Relaxed structures from a DFT study of interstitial N near the interface of amorphous Al2O3 on amorphous InGaZn4O7

They can include metastable forms and reference structures, such as a clean host or a free molecule. Learned potentials proposed many of the starting structures, and made any amorphous part.

A periodic cell (Al52Ga11In11NO155Zn44, charge -3), relaxed in r2SCAN:
274
Lattice="11 0 0 0 11 0 0 0 25.5228" pbc="T T T"
Al 3.6 1.363 0.018
O 5.484 3.888 0.139
Zn 3.537 4.402 0.053
O 8.537 7.747 0.149
Zn 0.536 1.344 0.229
Al 10.654 4.578 0.342
Zn 2.182 7.009 0.437
Zn 5.057 8.631 0.39
Ga 6.613 0.495 0.516
Zn 10.478 7.899 0.491
O 6.981 9.725 0.572
In 7.528 5.79 0.679
O 3.178 8.873 0.782
O 2.97 5.607 1.431
O 5.973 7.197 1.406
Zn 8.592 2.286 1.452
O 3.929 1.865 1.671
O 10.394 1.532 1.81
O 7.713 3.967 2.042
O 6.843 1.358 2.113
O 10.84 4.459 2.118
O 0.869 7.59 2.071
In 7.728 8.43 2.127
In 5.661 3.191 2.295
Zn 4.446 6.506 2.403
O 8.641 6.555 2.51
Zn 1.343 5.66 2.614
Zn 2.358 8.899 2.671
Zn 10.733 10.879 2.807
O 9.542 9.331 2.936
O 1.677 10.688 2.939
Ga 3.042 0.955 3.053
Zn 0.317 2.758 3.164
O 4.853 4.874 3.344
Zn 10.509 7.679 3.549
In 8.917 4.797 3.633
O 3.796 7.91 3.622
O 6.957 9.577 3.653
Zn 6.326 0.611 3.847
O 2.151 2.434 3.786
O 4.413 10.968 3.777
O 5.465 2.49 4.404
O 1.935 5.465 4.467
Zn 5.254 8.968 4.456
Ga 8.664 10.009 4.603
O 10.163 3.327 4.685
In 3.406 3.838 4.734
O 10.298 0.145 4.777
Zn 5.735 5.776 4.846
O 0.955 8.385 4.819
O 9.941 6.323 5.006
Zn 2.616 7.277 5.094
O 7.693 0.452 5.326
O 7.559 5.024 5.277
Zn 1.011 10.322 5.301
Zn 4.357 0.613 5.647
O 6.371 7.412 5.574
In 0.347 4.799 5.777
O 8.936 8.661 5.83
Zn 9.46 1.621 5.854
Ga 8.147 6.869 5.92
O 2.506 0.288 6.12
O 4.686 4.681 6.121
In 6.478 3.266 6.189
O 5.065 9.802 6.208
O 1.922 3.603 6.639
In 10.783 7.951 6.597
O 3.329 7.733 6.822
Zn 6.682 10.829 6.895
O 5.456 1.484 7.041
Zn 1.591 1.687 6.981
O 8.231 2.467 7.133
Zn 5.43 8.185 7.266
Zn 2.953 9.64 7.327
O 0.626 6.191 7.444
O 0.851 9.546 7.354
O 10.772 1.508 7.536
O 8.771 6.869 7.738
Zn 4.746 5.167 7.994
O 6.292 4.044 8.242
Zn 2.401 6.826 8.216
O 6.822 9.619 8.387
Zn 9.749 2.889 8.478
Ga 2.031 3.866 8.502
Zn 4.281 1.19 8.551
O 5.645 6.796 8.577
Zn 0.128 10.864 8.557
Zn 7.035 2.329 8.779
O 2.639 2.161 8.894
Zn 7.339 5.628 8.893
Zn 10.281 5.718 8.915
O 3.904 10.316 8.888
O 3.165 5.149 9.137
In 8.403 8.513 9.146
O 0.462 4.007 9.423
O 8.845 4.456 9.355
O 9.641 10.117 9.656
O 5.729 1.362 9.919
O 2.399 7.753 9.852
O 8.656 1.994 10.017
Zn 5.783 10.231 10.047
O 1.28 10.967 10.154
O 10.47 7.097 10.28
O 7.595 7.08 10.424
Zn 5.594 7.356 10.462
In 2.971 9.604 10.689
Ga 8.705 0.352 10.824
In 2.179 1.719 10.942
Ga 1.123 7.261 11.036
Ga 8.491 3.602 11.084
Zn 3.545 5.109 11.148
O 4.872 8.925 11.238
O 6.676 3.823 11.316
Zn 10.954 9.996 11.28
O 7.329 10.299 11.269
Ga 5.471 2.414 11.399
Zn 0.433 4.407 11.365
O 3.79 3.198 11.585
Zn 9.01 6.907 11.744
O 3.375 0.315 11.893
O 9.618 4.884 11.876
O 5.054 6.071 11.851
O 1.738 5.773 12.043
O 1.2 8.789 12.053
O 9.958 0.35 12.162
O 0.785 2.674 12.171
O 8.52 2.419 12.776
Zn 6.518 5.124 12.81
O 9.322 8.544 12.764
O 5.746 1.377 12.981
Zn 7.65 9.499 12.967
Ga 10.271 1.942 13.114
Al 4.159 0.582 13.413
Zn 4.796 7.243 13.429
O 7.974 6.172 13.663
Zn 10.984 8.591 13.659
Zn 9.621 5.222 13.823
O 2.904 7.559 13.886
Ga 7.2 2.067 14.032
Zn 4.322 3.625 13.955
Al 1.924 6.087 13.951
Zn 1.66 2.633 14.137
O 6.361 8.349 14.143
O 3.409 1.86 14.274
O 6.478 3.725 14.277
O 2.472 4.443 14.316
O 0.194 6.646 14.273
O 0.308 1.231 14.418
O 10.429 3.649 14.414
O 4.186 10.049 14.382
N 4.904 5.616 14.581
O 7.203 10.681 14.591
O 1.194 9.612 14.846
Al 2.832 8.961 14.915
Al 7.571 7.294 14.978
Al 5.759 9.788 15.23
Al 0.356 10.988 15.57
O 7.909 1.82 15.792
Al 6.014 4.69 15.827
O 9.003 7.832 15.906
Al 8.116 0.124 16.019
O 4.295 5.756 15.997
O 9.712 10.411 15.977
Al 10.717 3.765 16.11
O 1.825 6.077 16.135
Al 0.175 6.715 16.092
O 4.59 3.359 16.165
Al 2.884 4.426 16.168
O 1.447 3.252 16.314
O 6.898 6.351 16.312
O 5.33 0.215 16.549
O 10.065 5.421 16.587
O 3.144 8.465 16.587
O 6.262 8.911 16.699
O 7.424 4.123 16.916
Al 4.817 1.852 17.046
Al 9.715 8.967 17.001
O 0.902 0.508 17.083
O 0.308 8.211 17.098
O 9.888 2.839 17.282
Al 3.366 6.566 17.382
Al 7.982 2.535 17.49
Al 8.432 5.451 17.474
Al 1.57 1.994 17.563
Al 6.36 7.475 17.799
Al 1.891 8.726 17.828
O 7.712 10.94 17.754
O 3.27 1.562 17.916
O 3.063 4.77 17.938
Al 6.022 10.266 17.976
O 6.159 2.334 18.174
O 4.932 6.605 18.401
O 7.711 6.635 18.623
O 2.365 7.272 18.65
O 9.484 9.442 18.698
O 2.202 10.08 18.868
O 1.089 2.94 18.975
O 8.749 1.898 19.091
Al 10.155 3.102 19.104
O 9.11 4.594 19.054
O 5.943 8.843 19.085
Al 8.907 0.14 19.248
O 5.061 0.154 19.343
Al 3.311 0.4 19.265
Al 2.492 4.209 19.493
Al 5.723 3.094 19.682
O 6.405 4.697 20.022
Al 5.148 5.943 20.029
O 3.922 3.095 20.09
O 1.097 5.326 20.056
Al 8.155 5.636 20.136
Al 9.994 8.51 20.085
O 0.714 8.446 20.193
O 10.657 0.28 20.275
Al 1.986 6.992 20.345
O 9.351 6.985 20.469
Al 1.164 10.177 20.451
O 3.535 5.58 20.617
Al 5.008 8.646 20.57
O 7.735 10.806 20.568
O 2.431 0.449 20.815
Al 6.087 0.347 20.877
O 10.469 3.064 20.943
O 3.285 8.344 20.99
O 5.9 2.079 21.127
O 5.819 7.151 21.167
Al 0.529 4.391 21.411
O 9.496 9.197 21.649
Al 10.711 1.463 21.67
O 5.281 9.98 21.665
Al 4.26 2.629 21.831
O 2.145 3.787 22.016
O 8.33 5.556 22.009
O 1.808 6.651 22.142
Al 9.009 7.298 22.189
Al 8.384 10.489 22.237
O 0.921 10.097 22.389
O 9.208 1.139 22.529
Al 3.255 5.336 22.497
Al 2.324 0.341 22.616
O 3.954 1.154 22.765
O 4.689 4.089 22.786
Al 2.957 8.069 22.764
O 1.041 1.651 22.91
O 10.746 4.838 22.947
O 6.811 0.33 22.982
O 7.606 7.952 22.984
O 4.191 6.82 23.147
Al 5.953 7.213 23.069
Al 8.916 4.592 23.333
O 10.418 7.502 23.266
O 7.519 3.381 23.375
Al 10.592 9.313 23.4
Al 5.047 10.551 23.392
O 3.243 9.838 23.476
Al 7.87 1.667 23.558
Al 0.801 6.364 23.672
Al 1.623 3.281 23.763
O 8.935 9.951 23.9
Al 6.006 4.222 23.988
O 2.248 5.092 24.071
O 5.728 8.858 24.09
O 6.523 5.878 24.177
O 1.926 7.86 24.238
Al 7.673 8.881 24.56
O 3.015 2.755 24.725
Al 2.095 9.572 25.013
O 5.024 0.407 25.07
O 0.378 3.169 25.087
O 9.048 4.729 25.106
O 0.273 9.523 25.1
O 7.979 1.478 25.276
O 2.147 0.348 25.384
O 0.306 6.148 25.419

A periodic cell (Al52Ga11In11NO155Zn44, charge -1), relaxed in r2SCAN:
274
Lattice="11 0 0 0 11 0 0 0 25.5228" pbc="T T T"
Al 3.615 1.34 0.046
Zn 3.546 4.38 0.052
Zn 0.548 1.322 0.194
O 5.502 3.881 0.186
O 8.555 7.737 0.171
Al 10.672 4.564 0.349
Zn 2.226 6.971 0.407
Zn 5.08 8.623 0.393
Ga 6.639 0.486 0.528
Zn 10.505 7.893 0.458
O 7.002 9.717 0.579
In 7.557 5.801 0.682
O 3.202 8.84 0.797
Zn 8.61 2.286 1.44
O 2.98 5.588 1.441
O 5.997 7.185 1.435
O 3.941 1.856 1.705
O 10.42 1.541 1.821
O 6.866 1.352 2.131
O 7.749 3.964 2.067
O 10.845 4.452 2.138
O 0.874 7.587 2.091
In 7.744 8.437 2.117
In 5.686 3.18 2.286
Zn 4.45 6.501 2.392
Zn 1.344 5.678 2.587
O 8.668 6.574 2.55
Zn 2.361 8.895 2.64
Zn 10.739 10.87 2.776
O 9.548 9.345 2.916
O 1.678 10.674 2.995
Ga 3.049 0.94 3.068
Zn 0.329 2.749 3.161
O 4.837 4.856 3.327
Zn 10.48 7.674 3.531
In 8.937 4.796 3.635
O 3.796 7.905 3.613
O 6.957 9.601 3.622
O 2.154 2.422 3.803
O 4.399 10.975 3.839
Zn 6.298 0.63 3.878
O 5.504 2.511 4.375
O 1.952 5.461 4.441
Zn 5.286 8.934 4.422
Ga 8.645 10.022 4.568
O 10.191 3.337 4.694
In 3.406 3.825 4.704
O 10.277 0.16 4.751
Zn 5.722 5.715 4.829
O 0.907 8.357 4.841
O 9.958 6.271 4.997
Zn 2.595 7.306 5.062
O 7.689 0.444 5.348
O 7.559 5 5.266
Zn 0.964 10.293 5.273
O 6.336 7.366 5.506
Zn 4.295 0.449 5.744
In 0.373 4.803 5.729
O 8.917 8.609 5.715
Zn 9.443 1.583 5.886
Ga 8.103 6.851 5.873
O 4.654 4.636 6.113
O 2.436 0.197 6.165
In 6.453 3.221 6.181
O 5.176 9.749 6.181
O 1.854 3.578 6.604
In 10.717 7.91 6.59
O 3.256 7.78 6.8
Zn 6.704 10.796 6.932
O 5.42 1.445 7.02
Zn 1.551 1.639 6.991
O 8.225 2.481 7.128
Zn 5.338 8.149 7.211
O 0.583 6.146 7.395
O 0.675 9.548 7.378
O 10.72 1.5 7.538
Zn 2.721 9.588 7.486
O 8.758 6.885 7.67
Zn 4.7 5.072 8.019
O 6.278 4.022 8.217
Zn 2.396 6.755 8.164
O 6.852 9.616 8.447
Zn 9.744 2.874 8.531
Ga 2.016 3.83 8.484
O 5.611 6.753 8.471
Zn 4.281 1.199 8.583
Zn 0.019 10.88 8.618
O 2.556 2.083 8.762
Zn 7.06 2.332 8.769
Zn 7.314 5.633 8.834
Zn 10.245 5.711 8.885
O 3.867 10.313 8.883
O 3.101 5.158 9.077
In 8.459 8.494 9.165
O 8.807 4.48 9.33
O 0.413 3.992 9.36
O 2.197 7.92 9.634
O 9.535 10.193 9.722
O 5.789 1.337 9.893
O 8.617 2.062 10.074
O 10.306 7.239 10.095
Zn 5.771 10.213 10.061
O 1.178 0.002 10.204
Zn 5.55 7.298 10.322
O 7.538 7.08 10.377
In 2.874 9.636 10.667
Ga 8.569 0.405 10.862
In 2.151 1.717 10.902
Ga 0.968 7.383 10.856
O 3.757 3.096 11.083
Ga 8.437 3.709 11.099
O 4.773 8.851 11.186
Ga 5.459 2.464 11.315
O 6.616 3.919 11.339
Zn 0.412 4.416 11.318
Zn 3.532 4.997 11.444
Zn 10.828 10.074 11.421
O 7.196 10.385 11.407
Zn 8.924 6.951 11.743
O 3.482 0.335 11.789
O 9.621 4.98 11.834
O 1.565 5.919 11.86
O 5.059 6.199 11.854
O 1.175 8.83 11.974
O 0.743 2.691 12.136
O 9.798 0.45 12.225
O 9.42 8.627 12.651
O 8.453 2.627 12.825
Zn 6.465 5.3 12.81
Zn 4.768 7.845 12.942
O 5.664 1.687 13.092
Ga 10.191 2.046 13.132
Zn 7.774 9.578 13.058
Al 4.161 0.593 13.362
N 3.538 4.899 13.458
O 8.03 6.271 13.611
Al 2.121 6.173 13.661
Zn 0.043 8.549 13.673
Zn 9.732 5.363 13.808
O 3.003 7.697 13.798
Ga 7.177 2.434 14.119
Zn 1.577 2.61 14.142
Zn 4.444 3.309 14.052
O 6.324 8.338 14.104
O 3.245 1.75 14.213
O 0.397 6.671 14.31
O 4.25 10.075 14.294
O 0.177 1.292 14.447
O 10.409 3.719 14.402
O 6.366 4.093 14.406
O 2.284 4.463 14.352
O 7.206 10.642 14.622
O 1.204 9.696 14.757
Al 2.846 9.054 14.891
Al 7.551 7.33 14.975
Al 5.761 9.776 15.255
Al 0.346 0.018 15.559
O 7.821 1.884 15.786
O 8.97 7.89 15.858
Al 8.115 0.169 16.004
O 9.713 10.443 15.99
O 4.568 3.217 16.107
Al 10.731 3.763 16.105
Al 5.921 4.779 16.075
O 4.35 5.636 16.107
Al 0.374 6.67 16.135
Al 2.928 4.423 16.224
O 6.808 6.383 16.238
O 1.458 3.254 16.32
O 1.946 6.023 16.386
O 3.179 8.657 16.537
O 5.325 0.176 16.561
O 10.139 5.448 16.575
O 6.301 8.896 16.708
O 7.411 4.172 17.029
Al 9.749 8.959 16.969
O 0.922 0.53 17.061
Al 4.818 1.787 17.101
O 0.36 8.211 17.069
O 9.846 2.879 17.275
Al 7.959 2.543 17.535
Al 8.579 5.393 17.544
Al 3.473 6.352 17.524
Al 1.599 1.995 17.578
O 7.717 10.992 17.749
Al 6.4 7.447 17.796
Al 1.979 8.706 17.798
O 3.279 1.539 17.965
Al 6.051 10.231 17.976
O 3.156 4.589 18.058
O 6.149 2.337 18.2
O 5.028 6.536 18.484
O 7.78 6.605 18.579
O 2.495 7.283 18.673
O 9.501 9.431 18.68
O 2.194 10.056 18.882
O 1.079 2.898 19.003
O 8.769 1.897 19.11
Al 10.185 3.073 19.128
O 9.192 4.595 19.109
O 5.982 8.815 19.098
Al 8.931 0.13 19.242
O 5.08 0.126 19.34
Al 3.32 0.354 19.282
Al 2.519 4.129 19.607
Al 5.745 3.07 19.731
O 6.46 4.661 20.08
O 1.133 5.316 20.07
Al 5.197 5.9 20.112
Al 10.005 8.502 20.078
O 3.958 3.031 20.186
Al 8.179 5.625 20.157
O 0.726 8.408 20.206
O 10.675 0.261 20.291
Al 2.011 6.987 20.351
O 9.343 6.987 20.483
Al 1.178 10.147 20.453
Al 5.04 8.617 20.583
O 7.767 10.786 20.575
O 3.58 5.535 20.674
O 2.456 0.413 20.835
Al 6.113 0.305 20.851
O 10.483 3.054 20.979
O 3.319 8.322 21.019
O 5.967 2.033 21.163
O 5.856 7.134 21.214
Al 0.517 4.408 21.427
Al 10.736 1.447 21.684
O 9.521 9.18 21.664
O 5.313 9.961 21.676
Al 4.351 2.571 21.891
O 2.124 3.792 22.03
O 8.351 5.548 22.034
O 1.829 6.635 22.16
Al 9.027 7.295 22.204
Al 8.411 10.477 22.248
O 0.95 10.066 22.402
O 9.233 1.124 22.548
Al 3.267 5.312 22.521
Al 2.351 0.307 22.619
O 3.986 1.113 22.809
O 4.708 4.048 22.844
Al 2.98 8.046 22.78
O 1.069 1.616 22.943
O 6.845 0.294 23.036
O 10.754 4.839 22.981
O 7.628 7.933 23.017
Al 5.973 7.199 23.1
O 4.21 6.794 23.189
O 10.431 7.491 23.299
O 7.537 3.366 23.413
Al 8.931 4.582 23.353
Al 10.617 9.303 23.4
Al 5.077 10.538 23.405
O 3.264 9.82 23.509
Al 7.895 1.648 23.571
Al 0.811 6.35 23.679
Al 1.636 3.256 23.765
O 8.97 9.938 23.918
Al 6.032 4.204 24.027
O 2.264 5.071 24.1
O 5.747 8.842 24.11
O 6.543 5.863 24.222
O 1.935 7.848 24.252
Al 7.698 8.88 24.564
O 3.018 2.726 24.753
Al 2.118 9.557 25.025
O 5.043 0.391 25.108
O 0.386 3.151 25.1
O 9.06 4.716 25.138
O 0.295 9.524 25.117
O 8.012 1.467 25.296
O 0.33 6.134 25.444
O 2.168 0.317 25.473

A periodic cell (Al52Ga11In11NO155Zn44, charge -1), relaxed in r2SCAN:
274
Lattice="11 0 0 0 11 0 0 0 25.5228" pbc="T T T"
Al 3.63 1.341 0.021
Zn 3.56 4.388 0.062
Zn 0.557 1.312 0.209
O 5.512 3.873 0.174
O 8.568 7.733 0.167
Al 10.681 4.561 0.353
Zn 2.219 6.991 0.419
Zn 5.083 8.618 0.381
Ga 6.643 0.475 0.527
Zn 10.508 7.89 0.478
O 7.012 9.709 0.566
In 7.558 5.786 0.681
O 3.209 8.849 0.788
Zn 8.611 2.259 1.445
O 2.967 5.592 1.43
O 5.985 7.175 1.416
O 3.956 1.823 1.687
O 10.413 1.516 1.811
O 7.747 3.938 2.049
O 6.869 1.322 2.133
O 10.839 4.443 2.139
O 0.869 7.582 2.088
In 7.73 8.42 2.109
In 5.691 3.154 2.274
Zn 4.442 6.493 2.385
O 8.631 6.545 2.53
Zn 1.337 5.67 2.586
Zn 2.36 8.895 2.643
Zn 10.742 10.838 2.779
O 9.531 9.322 2.9
O 1.675 10.675 2.893
Ga 3.044 0.921 3.047
Zn 0.307 2.724 3.154
O 4.805 4.821 3.283
Zn 10.469 7.662 3.53
In 8.92 4.774 3.622
O 3.777 7.891 3.603
O 6.93 9.584 3.604
O 2.137 2.4 3.761
Zn 6.259 0.612 3.889
O 4.361 10.96 3.871
O 5.518 2.491 4.348
O 1.936 5.454 4.436
Zn 5.282 8.892 4.429
Ga 8.615 10 4.548
O 10.251 0.134 4.729
O 10.158 3.304 4.679
In 3.368 3.796 4.682
Zn 5.694 5.666 4.781
O 0.873 8.354 4.838
O 9.94 6.242 4.963
Zn 2.564 7.311 5.056
O 7.533 4.975 5.239
O 7.674 0.421 5.343
Zn 0.883 10.268 5.375
O 6.26 7.316 5.496
In 0.347 4.776 5.705
O 8.855 8.561 5.674
Zn 4.232 0.344 5.793
Zn 9.406 1.557 5.87
Ga 8.03 6.817 5.853
O 4.64 4.594 6.063
In 6.421 3.183 6.166
O 5.217 9.713 6.182
O 2.392 0.121 6.258
O 1.824 3.505 6.527
In 10.645 7.874 6.565
O 3.214 7.801 6.786
Zn 6.699 10.785 6.941
O 5.38 1.413 7.015
Zn 1.506 1.599 7.013
O 8.175 2.439 7.134
Zn 5.254 8.117 7.22
O 0.518 9.554 7.349
O 0.526 6.136 7.354
O 10.667 1.446 7.508
O 8.644 6.841 7.648
Zn 2.571 9.516 7.651
Zn 4.665 5.045 7.956
Zn 2.359 6.729 8.131
O 6.237 4.009 8.187
Ga 1.932 3.822 8.406
Zn 9.668 2.841 8.496
O 5.516 6.742 8.515
O 6.825 9.632 8.479
Zn 4.243 1.198 8.577
Zn 10.921 10.868 8.636
O 2.532 2.11 8.802
Zn 6.989 2.329 8.784
Zn 7.23 5.634 8.834
Zn 10.138 5.692 8.81
O 3.046 5.129 8.903
O 3.861 10.321 8.944
O 0.264 3.948 9.138
In 8.38 8.458 9.186
O 8.706 4.473 9.34
O 2.042 8.155 9.376
O 9.457 10.188 9.76
O 5.696 1.392 9.938
O 10.153 7.294 9.959
O 8.548 2.044 10.082
Zn 5.683 10.158 10.062
O 1.127 0.008 10.208
Zn 5.408 7.14 10.41
O 7.412 7.06 10.432
Ga 0.87 7.441 10.605
In 2.821 9.639 10.709
Ga 8.464 0.387 10.862
In 2.112 1.732 10.906
Ga 8.382 3.709 11.085
Zn 0.304 4.405 11.132
O 1.5 5.858 11.173
O 4.674 8.758 11.226
O 3.669 3.144 11.343
Ga 5.38 2.512 11.357
O 6.569 3.935 11.383
Zn 10.775 10.102 11.407
O 7.076 10.386 11.426
Zn 3.207 5.032 11.741
Zn 8.868 6.931 11.725
O 9.561 5.004 11.801
O 3.392 0.324 11.863
O 0.495 2.642 11.877
O 1.117 8.773 11.88
O 4.861 6.092 12.028
O 9.636 0.354 12.303
O 9.381 8.576 12.649
O 8.435 2.643 12.819
Zn 6.435 5.309 12.83
Zn 4.753 7.831 12.998
Zn 7.808 9.618 13.039
Ga 10.165 2 13.073
O 5.624 1.679 13.15
Al 4.1 0.57 13.421
N 2.161 4.553 13.439
O 8.007 6.227 13.65
Zn 0.063 8.552 13.586
Zn 9.731 5.309 13.749
O 2.999 7.601 13.899
Zn 1.588 2.77 13.989
Ga 7.186 2.449 14.118
O 6.324 8.295 14.17
O 0.325 1.284 14.269
O 3.191 1.699 14.341
Zn 4.493 3.115 14.258
Al 2.037 6.176 14.27
O 0.251 6.726 14.31
O 4.255 10.036 14.345
O 10.368 3.68 14.42
O 6.301 4.085 14.435
O 3.36 4.681 14.42
O 7.236 10.61 14.639
O 1.245 9.655 14.747
Al 2.874 9.005 14.944
Al 7.617 7.327 14.996
Al 5.799 9.749 15.277
Al 0.425 0.06 15.455
O 7.842 1.896 15.778
O 9.069 7.897 15.879
O 9.78 10.5 15.944
Al 8.163 0.191 15.98
Al 10.791 3.797 16.091
Al 6.004 4.786 16.135
O 1.876 6.032 16.085
Al 0.201 6.749 16.12
O 1.572 3.338 16.222
O 4.494 5.745 16.224
O 4.677 3.262 16.288
Al 3.102 4.447 16.28
O 6.989 6.361 16.33
O 5.372 0.173 16.581
O 10.135 5.441 16.617
O 3.206 8.524 16.594
O 6.328 8.883 16.748
O 1.015 0.572 16.951
Al 9.793 9.044 16.964
O 7.446 4.137 17.059
O 0.377 8.244 17.085
Al 4.902 1.767 17.191
O 9.938 2.857 17.248
Al 1.669 2.039 17.484
Al 8.035 2.527 17.547
Al 8.547 5.427 17.537
Al 3.583 6.509 17.548
O 7.785 10.992 17.728
Al 1.964 8.715 17.832
Al 6.477 7.491 17.882
O 3.319 1.56 17.968
O 3.126 4.751 18.043
Al 6.115 10.25 17.999
O 6.243 2.295 18.27
O 5.062 6.651 18.581
O 7.818 6.616 18.656
O 2.442 7.259 18.655
O 9.538 9.443 18.685
O 1.146 2.936 18.923
O 2.198 10.087 18.869
O 8.852 1.897 19.096
Al 10.256 3.087 19.094
O 9.213 4.58 19.088
O 6.098 8.864 19.153
O 5.091 0.135 19.337
Al 8.98 0.14 19.26
Al 3.329 0.376 19.289
Al 2.543 4.167 19.576
Al 5.793 3.078 19.762
O 3.985 3.068 20.146
O 6.49 4.673 20.09
O 1.155 5.312 20.078
Al 10.034 8.489 20.077
Al 8.246 5.607 20.175
Al 5.232 5.908 20.167
O 0.758 8.425 20.2
O 10.698 0.264 20.294
Al 2.031 6.983 20.359
O 9.436 6.954 20.502
Al 1.193 10.16 20.466
Al 5.081 8.62 20.59
O 7.787 10.824 20.568
O 3.598 5.55 20.677
O 2.471 0.42 20.844
Al 6.127 0.322 20.866
O 10.553 3.047 20.94
O 3.349 8.313 20.999
O 5.951 2.043 21.188
O 5.888 7.148 21.246
Al 0.561 4.398 21.436
O 9.518 9.176 21.644
Al 10.755 1.454 21.685
O 5.318 9.975 21.672
Al 4.31 2.597 21.881
O 2.175 3.775 22.034
O 8.375 5.546 22.038
O 1.846 6.638 22.159
Al 9.054 7.296 22.207
Al 8.431 10.486 22.24
O 0.954 10.077 22.408
O 9.247 1.139 22.54
Al 3.288 5.318 22.533
Al 2.358 0.317 22.639
O 3.984 1.131 22.811
O 4.725 4.065 22.829
Al 3.002 8.05 22.775
O 1.076 1.631 22.94
O 6.861 0.294 23.016
O 10.778 4.82 22.978
O 7.655 7.925 23.029
Al 5.994 7.204 23.119
O 4.226 6.799 23.192
O 10.455 7.496 23.296
O 7.552 3.367 23.404
Al 8.948 4.579 23.359
Al 10.635 9.303 23.417
Al 5.088 10.537 23.4
O 3.281 9.815 23.49
Al 7.903 1.649 23.568
Al 0.83 6.353 23.685
Al 1.648 3.262 23.779
O 8.989 9.944 23.907
Al 6.044 4.2 24.02
O 2.272 5.076 24.095
O 5.761 8.844 24.098
O 6.557 5.856 24.221
O 1.95 7.851 24.245
Al 7.722 8.881 24.565
O 3.039 2.743 24.751
Al 2.13 9.556 25.016
O 5.056 0.385 25.09
O 0.405 3.148 25.113
O 9.073 4.713 25.135
O 0.308 9.519 25.127
O 8.009 1.46 25.288
O 2.178 0.33 25.394
O 0.336 6.132 25.441
